## rhombohedral RbIrF₆ in R-3m, rhombohedral, in the unit cell of KIrF₆
PBEsol results
reflectance (589 nm): 10.67 %
optical constant n at 589 nm: 1.970
extinction coefficient at 589 nm: 0.001
optical constant n at 193 nm: 2.312
extinction coefficient at 193 nm: 0.316

## orthorhombic MgVO₃ in Cmcm, orthorhombic
r2SCAN results
reflectance (589 nm): 14.32 %
optical constant n at 589 nm: 2.187
extinction coefficient at 589 nm: 0.228
optical constant n at 193 nm: 1.966

## orthorhombic Pb₃SnSe₃Te in Amm2, orthorhombic, (001)-plane biaxial strain: -3%
PBEsol results
reflectance (589 nm): 65.13 %
optical constant n at 589 nm: 5.506
extinction coefficient at 589 nm: 4.564
optical constant n at 193 nm: 1.316
extinction coefficient at 193 nm: 1.572

## tetragonal NbPd in P4/mmm, tetragonal
r2SCAN results
remark: doubtful: two programs disagree under PBEsol
reflectance (589 nm): 69.31 %
optical constant n at 589 nm: 2.185
extinction coefficient at 589 nm: 4.281
optical constant n at 193 nm: 1.440
extinction coefficient at 193 nm: 2.461

## trigonal CuZnTe₂ in P3m1, trigonal
r2SCAN results
reflectance (589 nm): 6.917 %
optical constant n at 589 nm: 1.601
extinction coefficient at 589 nm: 0.339
optical constant n at 193 nm: 1.734
extinction coefficient at 193 nm: 2.144

## Mg3Lu4Ga in P4/mmm
PBEsol results
reflectance (589 nm): 58.32 %
optical constant n at 589 nm: 2.358
extinction coefficient at 589 nm: 3.370
optical constant n at 193 nm: 1.081
extinction coefficient at 193 nm: 2.119

## PbGe2SSe2 in Imm2, at 6 GPa
PBEsol results
reflectance (589 nm): 65.06 %
extinction coefficient at 589 nm: 4.544
optical constant n at 193 nm: 1.132
extinction coefficient at 193 nm: 1.802

## orthorhombic MnS₂ in Fmm2, orthorhombic
r2SCAN-L results
reflectance (589 nm): 31.94 %
optical constant n at 589 nm: 3.091
extinction coefficient at 589 nm: 1.196
optical constant n at 193 nm: 1.359
extinction coefficient at 193 nm: 1.218
experiment: MnS2 (Pa-3): refractive index = 2.634 (at 852 nm)

## hexagonal Hf₃IrHg₂Al₃ in P-62m, hexagonal, at 12 GPa
PBEsol results
reflectance (589 nm): 49.17 %
optical constant n at 589 nm: 3.683
extinction coefficient at 589 nm: 2.655
optical constant n at 193 nm: 1.732
extinction coefficient at 193 nm: 2.380

## Ti6ScInN2 in P4/mmm
r2SCAN results
reflectance (589 nm): 48.01 %
optical constant n at 589 nm: 3.395
optical constant n at 193 nm: 1.414
extinction coefficient at 193 nm: 2.360

## TiNi4Al5 in P4/mmm
r2SCAN results
reflectance (589 nm): 50.68 %
optical constant n at 589 nm: 2.363
extinction coefficient at 589 nm: 2.803
optical constant n at 193 nm: 1.750
extinction coefficient at 193 nm: 2.346

## monoclinic ordered HgS₀.₇₅Te₀.₁₂₅Se₀.₁₂₅ in Pm, monoclinic
r2SCAN results
reflectance (589 nm): 26.51 %
optical constant n at 589 nm: 2.990
extinction coefficient at 589 nm: 0.595
optical constant n at 193 nm: 2.466
extinction coefficient at 193 nm: 1.566

## tetragonal Sr₂ZrSnO₆ in P4/mmm, tetragonal
G0W0+BSE results
reflectance (589 nm): 11.05 %
optical constant n at 589 nm: 1.996

## cubic Ir₃Pb₇ in Im-3m, cubic
TM results
reflectance (589 nm): 58.03 %
optical constant n at 589 nm: 3.921
extinction coefficient at 589 nm: 3.627
optical constant n at 193 nm: 0.852
extinction coefficient at 193 nm: 2.309

## cubic Lu₃ScSb₄ in Pm-3m, cubic, +3% uniaxial strain parallel to [111]
rMS-RPBEl results
reflectance (589 nm): 44.53 %
optical constant n at 589 nm: 3.723
extinction coefficient at 589 nm: 2.131
optical constant n at 193 nm: 1.475
extinction coefficient at 193 nm: 2.047

## trigonal SiC in P3m1, trigonal, +1% uniaxial strain parallel to [1-100]
HSE06+BSE results
reflectance (589 nm): 21.16 %
optical constant n at 589 nm: 2.704
experiment: unstrained SiC (moissanite, P63mc): refractive index = 2.69 (single crystal)